DFT results

- Mg- and Mo-codoped o-ZrO2 (Pca2₁), Mg at 6.25% and Mo at 6.25% of the cation sublattice, zero stress, single Zr28Mg2Mo2O64 SQS, single domain, axis 1 ∥ long axis, axis 3 ∥ P (fluorite reference): DFT-LDA (remark: not checked against measurements) elastic constant C11 360 GPa, elastic constant C22 369 GPa, elastic constant C33 356 GPa, elastic constant C23 124 GPa, elastic constant C13 111 GPa, elastic constant C12 146 GPa
- polar orthorhombic (Pca21) HfO2 with Mg on 3.12% of the cation sites and W on 3.12% of the cation sites, stress-free, one quasi-random Hf30MgWO64 cell, single domain, axis 1 the long one and 3 along the polarization as counted from fluorite: HSE06 hybrid DFT (remark: not checked against measurements) elastic constant C11 335 GPa, elastic constant C22 406 GPa, elastic constant C33 400 GPa, elastic constant C23 126 GPa, elastic constant C13 89 GPa, elastic constant C12 126 GPa